DFT results

Within rev-vdW-DF2, the surface reaction C₂H₅(ads) + O(ads) → CH₃CH(ads) + OH(ads) on Mo(111) (remark: not checked against measurements) is found to have a reaction energy (each species adsorbed separately) of 0.59 eV.
the surface reaction HCOOH(ads) + Cl(ads) → HCOO(ads) + HCl(ads) on Ru(0001) was studied in RPBE//rev-vdW-DF2 (remark: not checked against measurements), where its reaction energy (each species adsorbed separately) equals 0.93 eV.